First-principles data

1. YbCuBi in P6_3mc: HSE06 (remark: doubtful) density of states within about 0.2 eV of the Fermi energy 0.049 states/eV per atom
2. Sc6Ag5Sn, film with its surfaces parallel to the (001) planes, approximately 7 Å thick, {110} in cubic notation, with cadmium replacing the outermost silver: r2SCAN density of states within about 0.2 eV of the Fermi energy 1.085 states/eV per atom
3. CoPdNi2 in P4/mmm, (110) face, 3.6 Å thick layer: vdW-DF2 density of states within about 0.2 eV of the Fermi energy 1.412 states/eV per atom, largest local spin magnetic moment μ_spin 1.876 μB
4. SrPtGe in P213, (001) surface, 13.2 Å film: r2SCAN+D3(BJ)+SOC density of states within about 0.2 eV of the Fermi energy 0.371 states/eV per atom
5. LaPt in Cmcm, (100) face, 3.9 Å thick layer: PBEsol (remark: doubtful: the k-mesh, or the interpolation on it, may be too coarse) density of states within about 0.2 eV of the Fermi energy 0.712 states/eV per atom
6. YPdBi2 in P4/nmm: PBEsol density of states within about 0.2 eV of the Fermi energy 0.548 states/eV per atom
7. AuIn8 in I4/mmm, (100) face, 14.7 Å thick layer: r2SCAN density of states within about 0.2 eV of the Fermi energy 0.410 states/eV per atom
8. Sc3RhCo2Ge3 in Amm2: HISS density of states within about 0.2 eV of the Fermi energy 0.216 states/eV per atom